DFT results

surface reaction CH$_{3}$N(CH)CH$_{2}$_ads → CH$_{3}$NCH_ads + CH$_{2}$_ads at the Al/Ir-terminated (110) surface of IrAl by harmonic transition-state theory on r²SCAN+rVV10//rev-vdW-DF2 (remark: the same calculation in rev-vdW-DF2 missed its lab check on barriers) -> log10 of the forward rate coefficient in s⁻¹ at 200 °C 1.1, log10 of the forward rate coefficient in s⁻¹ at 300 °C 3.2, log10 of the forward rate coefficient in s⁻¹ at 400 °C 4.6, common logarithm of the rate constant of the back reaction in s⁻¹ per site, at 300 °C and unit coverages 4.6
InGaZnO4 in P2/m, interstitial Ge, with its cations ordered, in the lowest form on its migration path by HSE (remark: a rival form or path lies close; not checked against measurements) -> lowest principal elastic dipole moment at charge +2 and E$_{F}$ = E$_{v}$ (positive sign: defect expands the lattice) 18.1 eV, elastic dipole tensor, middle principal component, q = +2, E$_{F}$ at VBM, positive if the defect expands the lattice 21.0 eV, P$_{max}$(q = +2, E$_{F}$ = E$_{VBM}$), largest eigenvalue of the elastic dipole tensor (positive = expansion) 42.6 eV
the reaction CH3C* → CH3* + C* on Ni/Si-terminated NiSi(111) by optB88-vdW//rev-vdW-DF2 (remark: the same calculation in rev-vdW-DF2 missed its lab check) -> transition-state energy relative to the adsorbed reactant 2.17 eV
the gas-phase reaction MoOBr4 → MoOBr3 + Br by RPBE//PBE0-D3(BJ) (remark: not checked against measurements) -> reaction enthalpy at 298 K 137.9 kJ/mol
Mo(110)/a-Al$_{2}$O$_{3}$/Mo(110) sandwich structure with 6.2 additional oxygen atoms per square nanometre, interface 2 by GGA-PBEsol (remark: one small model of the interface; the same calculation in HSE06 failed its lab check) -> electron Schottky barrier height at the metal/oxide interface 0.95 eV
clean Mo(110) surface, H2 adsorbed on a full inhibitor layer of 1,3-dimethylimidazol-2-ylidene (bound by IMe → C5H7N2* + ½ H2; 2.6 per nm²), 1.54 nm² cell, gas at 10 Pa by transition-state theory on rev-vdW-DF2//r²SCAN+rVV10 (remark: r2SCAN+rVV10 missed its lab check on layers' densities and losses) -> log10(θ) at adsorption-desorption equilibrium for the intact molecule, 250 °C, reactions ignored -7.6
amorphous In-Ga oxide (In:Ga = 2:1), In atom (bonded to 6 O at 2.07 to 2.25 Å), defect-free, quenched sample 2 by HSE06 on r²SCAN geometries (remark: such values missed their lab check, which had only other elements; a learned potential made the glass) -> ¹¹⁵In C_Q -257 MHz
NH$_{2}$NH on NH/Rh(211) at a precoverage of 9.4 NH/nm², 1.07 nm² cell by rev-vdW-DF2 (remark: this method missed its lab check on clean surfaces) -> formation energy ΔE$_{f}$ with respect to gaseous NH$_{3}$ and H$_{2}$ 1.36 eV, shift in adsorption energy vs. the clean surface (positive if weaker) 1.06 eV
gaseous LuF3, name: lutetium trifluoride by binary-encounter-Bethe (BEB) theory on Hartree-Fock orbitals with an ωB97M-V threshold (remark: not checked against measurements; its ionization threshold is unsure; Hartree-Fock's electronic state may differ from DFT's) -> Maxwellian electron-impact ionization rate coefficient at T$_{e}$ = 2 eV 2e-17 m³/s, Maxwellian electron-impact ionization rate coefficient at T$_{e}$ = 3 eV 3.2e-16 m³/s, Maxwellian electron-impact ionization rate coefficient at T$_{e}$ = 5 eV 3.5e-15 m³/s, Maxwellian electron-impact ionization rate coefficient at T$_{e}$ = 10 eV 2.7e-14 m³/s
Ru(0001)-(2×2) with 0.25 ML of O in hcp sites, Si atom (in SiH; bonded to H, and to 3 Ru of the surface) of reacted SiH4 (split into SiH2 (on Ru) and 2 × H (on Ru)), coverage 0.99 per nm² by PBEsol ΔSCF on r²SCAN+rVV10 geometries (remark: its lab check passed, but had no case like this; other products may be lower) -> Si 2p3/2 core-level binding energy relative to E$_{F}$ (calibrated against one experimental peak) 99.58 eV
a free-standing (100) film of 6 cation layers cut from polar orthorhombic (Pca21) ZrO2, polar axis c, with 1 × (O replaced by NH) on each face per 26 Å² cell by r²SCAN+rVV10 (remark: not checked against measurements) -> mean Bader charge of the cations in cation layer 1, counted inward from the surface and averaged over the two faces 2.56 e, mean Bader charge of the cations in cation layer 2, counted inward from the surface and averaged over the two faces 2.67 e, mean Bader charge of the cations in cation layer 3, counted inward from the surface and averaged over the two faces 2.68 e
A-La$_{2}$O$_{3}$, Mo$_{\mathrm{i}}$ by DD-RSH-CAM -> nearest-neighbour Mo–O distance, charge state +6 1.88 angstrom, nearest-neighbour Mo–O distance, charge state +5 1.88 angstrom, nearest-neighbour Mo–O distance, charge state +4 2.05 angstrom, nearest-neighbour Mo–O distance, charge state +3 2.13 angstrom, nearest-neighbour Mo–O distance, charge state +1 2.26 angstrom, nearest-neighbour Mo–O distance, charge state 0 2.29 angstrom
gaseous CoCp2⁺, cation of: bis(cyclopentadienyl)cobalt by ωB97M-V//ωB97X-D3(BJ) -> spin multiplicity of the ground state 1
ZnO in P63mc, threading screw (c-type) dislocation, Burgers vector [0001], line along [0001], lowest core structure found, dipole array with cores 19 Å apart by r²SCAN (remark: the same calculation in HSE06 missed its lab check; the double 6 ring is named only for its starting structure) -> energy of the highest occupied state above the bulk valence band maximum, for a bulk band gap of 1.26 eV 0.10 eV, lowest unoccupied level relative to the bulk VBM (bulk band gap 1.26 eV) 1.17 eV
reaction Ru(CH3NC(CH3)NCH2)* → Ru* + CH3NC(CH3)NCH2* on Ru/Si-terminated CsCl-type RuSi(110) by harmonic transition-state theory on rev-vdW-DF2 (remark: this method missed its lab check on barriers; the saddle is mainly another motion than the bond's breaking) -> log10 of the forward rate coefficient in s⁻¹ at 200 °C -1.0, log10 of the forward rate coefficient in s⁻¹ at 300 °C 1.7, log10 of the forward rate coefficient in s⁻¹ at 400 °C 3.5, common logarithm of the rate constant of the back reaction in s⁻¹ per site, at 300 °C and unit coverages 6.7
NiCl_ads + H_ads -> Ni_ads + HCl_ads on NiSi$_{2}$(111) (Si-terminated) by rev-vdW-DF2 (remark: this method missed its lab check; the path may rise further; only an estimate, as no saddle converged) -> activation energy relative to the separately adsorbed reactants 1.24 eV